SrCaMnSe₃ (No. 63), Vac_{Se}× (6-fold site), 36-atom cell, from the pure elements by r2SCAN meta-GGA (remark: not the ground state) => formation enthalpy 4.46 eV
BaIrPdIn₂ (No. 129), Irᵢ×, 30-atom cell, from the pure elements by r2SCAN meta-GGA => formation enthalpy 1.03 eV
Ge₂Bi₂S₂Te₃ (No. 160), S_{Te}× (next to 6 Bi), 36-atom cell, from the pure elements by r2SCAN meta-GGA (remark: doubtful: it includes the strain energy of another functional's geometry) => formation enthalpy -0.38 eV
PdGaO2 (P63/mmc), neutral Pd vacancy, 32-atom cell, from the pure elements by r2SCAN meta-GGA => formation enthalpy 1.83 eV
BaAg₃Te₃ (No. 148), Vac_{Ba}×, 28-atom cell, from the pure elements by vdW-DF3-opt2 (remark: doubtful: it includes the strain energy of another functional's geometry) => formation enthalpy 4.74 eV
graţianite (MnBi₂S₄), S_{Mn}× (site 1 of 2), 28-atom cell, from the pure elements by r2SCAN+rVV10 (remark: not the ground state; doubtful: it includes the strain energy of another functional's geometry) => formation enthalpy 3.73 eV
Hf₂Zr₂O (No. 123), Vac_{Hf}× (14-fold site), 40-atom cell, from the pure elements by HSE06 hybrid DFT (remark: doubtful: it includes the strain energy of another functional's geometry) => formation enthalpy 2.92 eV
MgLa₂Cu₃Zn₄ (No. 115), Vac_{Zn}× (site 2 of 3), 40-atom cell, from the pure elements by r2SCAN+SOC (remark: doubtful: it includes the strain energy of another functional's geometry) => formation enthalpy 1.25 eV
La₁₄InSn (No. 123), Vac_{La}× (site 1 of 5), 32-atom cell, from the pure elements by r2SCAN+SOC (remark: doubtful: it includes the strain energy of another functional's geometry) => formation enthalpy 1.41 eV
BaCaMgTe₃ (No. 63), Ca_{Mg}×, 36-atom cell, from the pure elements by r2SCAN meta-GGA => formation enthalpy -0.66 eV
Ni₃InSn₅ (No. 191), Vac_{Sn}× (next to 6 Ni), 27-atom cell, from the pure elements by r2SCAN meta-GGA => formation enthalpy 2.13 eV
SrSc₂TiO₆ (No. 31), Vac_{O}× (site 1 of 4), 40-atom cell, from the pure elements by DFT (PBEsol) => formation enthalpy 5.42 eV